Computed values

Ba2HFCl2 [P-4m2] was studied in PBE+D3(BJ) (remark: doubtful: it includes the strain energy of another functional's geometry), where its ΔH_mix relative to BaFCl (P4/nmm) and BaHCl (P4/nmm) equals 0.626 meV/atom.